DFT results

## oxidation of the Si-Si bond in the silicon cluster model SiF3-SiH3 by H2O2 in aqueous solution, 3 further explicit waters, etchant at 1 mol/L, multistep oxidation
ωB97M-V/SMD//B3LYP-D4 results
remark: this method missed its lab check
Δ‡G at 25 °C (greatest increase from the reactants or any preceding local minimum): 63.0 kJ mol⁻¹
log10 of the Eyring rate constant per bond (s⁻¹) at 25 °C and 1 M etchant: 1.8
log k_2 (Eyring, per bond, k_2 in M⁻¹ s⁻¹, 25 °C, infinite dilution): 1.8